Computed values

* Si(001)-(2×1) slab with the remaining surface sites passivated by hydrogen, band of the bend of GeH bonded to Ge and two Si (2 modes per cell) at the reacting site after the step SnH4(g) → SnH3* + H* (at the two atoms of one dimer (bare Ge and bare Ge)), 2.4 nm² cell: r2SCAN+rVV10 (remark: the product may have lower forms) harmonic wavenumber of the band's lowest mode 557 cm-1, harmonic wavenumber of the band's highest mode 571 cm-1
* 2H-MoSe2, As_{Se} defect: DD-RSH-CAM (remark: this method missed its lab check) highest stable charge 0.00 e, lowest stable charge -1 e
* B-Ta2O5, Si_{O} defect, on the 4e site with 2 Ta neighbours at a mean 1.91 Å, in the growth that favours it most, with chemical potentials relative to the elements of -0.85 eV for Si and -4.1 eV for O: r2SCAN with HSE06 band edges (remark: an unsure finite-size correction; not checked against measurements) formation energy with Fermi level at valence band top (charge +5) -14.90 eV
* an isolated pair of neutral C and K atoms, lowest electronic state found, the interaction energy over the bare nuclei's repulsion: scalar-relativistic r2SCAN (remark: not checked against measurements) screening function (0.35 Å apart) 0.169, screening function (0.4 Å apart) 0.139, screening function (0.45 Å apart) 0.117, screening function (0.5 Å apart) 0.0999, screening function (0.6 Å apart) 0.0743, screening function (0.7 Å apart) 0.0524
* a-InGaZnO4, O atom (bonded to 3 In at 2.08 to 2.14 Å), defect-free, quenched sample 2: r²SCAN (remark: such values missed their lab check; a learned potential made the glass) quadrupole coupling C_Q of ¹⁷O 4.91 MHz, field-gradient asymmetry η 0.47
* amorphous HfO2 surface bearing 6.7 OH groups per nm², reaction O-H* + SiMe(NMe2)3 → O-SiMe(NMe2)2* + HNMe2 (SiMe(NMe2)3 = tris(dimethylamino)(methyl)silane), 1.19 nm² cell, gas at 10 Pa: transition-state theory on optB88-vdW//r2SCAN+rVV10 (remark: r2SCAN+rVV10 missed its lab check on sticking probabilities; one patch of a glass that a learned potential made) Arrhenius activation energy of the reaction from the adsorbed state (250 °C) 1.15 eV, log10 of the rate constant of the reaction from the adsorbed state in s⁻¹ (250 °C) 0.4, log10 of the reverse rate constant in s⁻¹ (250 °C) -4.6, log10 of the reaction probability per collision (250 °C) -7.4
* the gas-phase protolysis Ir(MeCp)(chd) + N2H4 → Ir(NH2NH)(chd) + MeCpH, MeCpH: 1-methylcyclopentadiene, chd: 1,3-cyclohexadiene: ωB97M-V//ωB97X-D3(BJ) (remark: this method missed its lab check on transition metals' reaction enthalpies) reaction enthalpy at 298 K 160.5 kJ/mol, Gibbs energy of reaction at 100 °C and 1 bar 151.3 kJ/mol, Gibbs energy of reaction at 200 °C and 1 bar 148.4 kJ/mol, Gibbs energy of reaction at 300 °C and 1 bar 145.5 kJ/mol, Gibbs energy of reaction at 400 °C and 1 bar 142.5 kJ/mol
* the gas-phase dissociative ionization e⁻ + WF2Cl → WF2⁺ + Cl + 2 e⁻: CCSD(T)//ωB97X-D3(BJ) (remark: not checked against measurements) thermochemical threshold energy at 0 K 12.43 eV
* reaction Ti(N(CH3)2)Cp(NH)* → TiCp(NH)* + N(CH3)2* on N/Ti-terminated TiN(100): RPBE//rev-vdW-DF2 activation barrier from the adsorbed reactant 1.67 eV
* monoclinic ZrO2 (space group P21/c), interstitial C, charge -1, spin 1/2, about C1 symmetry, nucleus: O with 4 Zr at 2.13 to 2.34 Å, 2.62 Å from the atom with the most spin: DD-PBE0 on HSE06 geometries (remark: this charge is never the stable one) isotropic ¹⁷O hyperfine coupling a -4.75 MHz, axial ¹⁷O hyperfine coupling b (A∥ = a + 2b) -3.00 MHz, quadrupole coupling eQVzz/h of ¹⁷O -0.59 MHz, net spin on the atom (in its Voronoi cell) 0.020 electrons
* anatase TiO2 with 2 Ta for Ti and 2 N for O in 8 formula units, lowest arrangement found, stress-free, space group P2221, the ideal anatase cell's axes a ≤ b: PBEsol on r2SCAN+rVV10 geometries (remark: not checked against measurements) mean Born effective charge of O along a -3.26 e, mean Born effective charge of O along b -3.26 e, mean Born effective charge of O along c -2.91 e, mean Born effective charge of N along a -4.05 e, mean Born effective charge of N along b -4.05 e, mean Born effective charge of N along c -3.75 e
* gas-phase reaction Mo(MeCp)(CO)(NO) + Si(NH2)4 → MoH(NHSi(NH2)3)(MeCp)(CO)(NO), second reactant: a molecular model of an amino group; surface modeled: silicon nitride: ωB97M-V//ωB97X-D3(BJ) (remark: not checked against measurements) reaction enthalpy at 298 K -68.3 kJ/mol, Gibbs energy of reaction at 100 °C and 1 bar -0.6 kJ/mol, Gibbs energy of reaction at 200 °C and 1 bar 18.8 kJ/mol, Gibbs energy of reaction at 300 °C and 1 bar 38.2 kJ/mol, Gibbs energy of reaction at 400 °C and 1 bar 57.5 kJ/mol
* exchange reaction Ti(CH3)Cl3(g) + SiH2Cl2(g) → TiCl4(g) + SiH2ClCH3(g): ωB97M-V//ωB97X-D3(BJ) (remark: not checked against measurements) activation enthalpy at 298 K (from separated reactants, singlet path) 118.9 kJ/mol
* Ni2ScAl (space group Fm-3m, No. 225): r²SCAN (remark: not checked against measurements) share of the projected density of states at the Fermi level (Sc s orbitals) 1 %, share of the projected density of states at the Fermi level (Sc p orbitals) 1 %, share of the projected density of states at the Fermi level (Sc d orbitals) 20 %, share of the projected density of states at the Fermi level (Al s orbitals) 2 %, share of the projected density of states at the Fermi level (Al p orbitals) 19 %, share of the projected density of states at the Fermi level (Ni s orbitals) 4 %
* wurtzite AlN (space group P6_3mc, No. 186), Cl_{N} defect, charge -1, spin 1/2, about Cs symmetry, nucleus: Al with 4 N at 1.83 to 1.90 Å, 5.22 Å from the atom with the most spin, mean of 4 alike: HSE quadrupole coupling eQVzz/h of ²⁷Al -3.75 MHz, field-gradient asymmetry η 0.41, net spin on the atom (in its Voronoi cell) 0.005 electrons, net s spin on the atom (in its PAW sphere) 0.002 electrons, net p spin on the atom (in its PAW sphere) 0.002 electrons
* aqueous-phase Ta–N bond scission by F⁻ in the model cluster TaO(OH)2-NHTaO(OH)2 for the oxidised surface of tantalum nitride, 3 further explicit waters, etchant at 1 mol/L, a path on which the metal first binds the new group: ωB97M-V/C-PCM//B3LYP-D4 (remark: this method missed its lab check; includes the metal's uptake of water; the metal may hold too few waters; forms with a further bridge, which can be much lower, were left out) Gibbs energy of the reactant complex relative to the separated reactants (25 °C) -93.7 kJ/mol, Gibbs energy of the first transition state relative to the separated reactants (Ta-F forms and H transfer, 25 °C) -80.2 kJ/mol, Gibbs energy of the intermediate relative to the separated reactants (with the bond whole and a new group other than water on the metal, 25 °C) -195.7 kJ/mol, Gibbs energy of the second transition state relative to the separated reactants (Ta-N breaks, 25 °C) -141.3 kJ/mol, Gibbs energy of the product complex relative to the separated reactants (25 °C) -203.8 kJ/mol